Simulation summary

| crystal | space group | case | theory | remark | result |
|---|---|---|---|---|---|
| GeSi5 | Cmc21 | neutral Si vacancy (site 2 of 5), 36-atom cell | DFT-LDA | doubtful: the moment doesn't fit the electron count, so bands are partly filled on this k-mesh | total spin moment per cell 0.642 μB; max. atomic spin moment m_s 0.426 μB |
| Ge2Sb2Se5 | P-3m1 | sheet, number of layers: 1 | DFT-LDA | doubtful: it includes the strain energy of another functional's geometry | ΔH_f -0.21 eV/atom |
| MnPd2Li intermetallic | Fm-3m | (110)-oriented surface, slab thickness = 8.5 Å | r²SCAN | - | work function Φ 4.04 eV |
| HfTaNbC3 (hafnium tantalum niobium carbide) | P3m1 | neutral carbon self-interstitial (C_i), 24-atom host supercell | GGA-PBE | - | DOS near E_F (about ±0.4 eV) 0.275 states/eV per atom |